Computed values

a-InGaZnO (In:Ga:Zn = 10:1:1), O atom (bonded to 3 In and 1 Zn; 3.08 Å from the defect) at an O vacancy (charge 0; the missing O was bonded to 3 In; nearest metals In at 1.3 Å, In at 1.9 Å, In at 2.5 Å, In at 3.6 Å and In at 3.6 Å) | HSE06 on r2SCAN geometries (remark: such values missed their lab check; a learned potential made the glass; includes a lasting rearrangement of the glass) | quadrupole coupling C_Q of ¹⁷O 2.45 MHz
Si-site-doped SiGe (F-43m) with 7.3×10²⁰ B atoms per cm³ (3.12% of that sublattice), atomically ordered alloy, neutral dopants on a regular lattice, r2SCAN cell of the dopant-free crystal, SOC off | LAK on r2SCAN geometries (remark: not checked against measurements) | number of free holes per dopant 1
alpha-alumina (R-3c, #167), vacancy–carbon defect pair (v_{O}–C_{Al}), most stable configuration of each charge state | HSE (remark: not checked against measurements) | relaxation volume (charge +1, Fermi level at the valence band top) 1.4 Å³ | relaxation volume (charge +1, Fermi level at the conduction band bottom) 9.6 Å³ | slope of the formation energy with tensile biaxial strain in the (001) plane (charge +1, Fermi level at the valence band top) 163 meV/% | slope of the formation energy with tensile strain under uniaxial stress along [100] (charge +1, Fermi level at the valence band top, minimum over orientations) 39 meV/% | slope of the formation energy with tensile strain under uniaxial stress along [100] (charge +1, Fermi level at the valence band top, maximum over orientations) 69 meV/%
dissociation of adsorbed CH3CH2CHCH2 into adsorbed CH3CHCHCH2 and H on Ir(111) | RPBE//rev-vdW-DF2 (remark: not checked against measurements) | reaction energy (each species adsorbed separately) -0.18 eV